Within DFT (r2SCAN), low-density amorphous InGaZnO4 (5.24 g/cm³) with an O vacancy (32 sampled sites that can trap electrons, Fermi level at the conduction band minimum) (remark: a learned potential made the glass; not checked against measurements) is found to have a site fraction with stable q = +2 of 56 % and a site fraction with stable q = 0 of 44 %.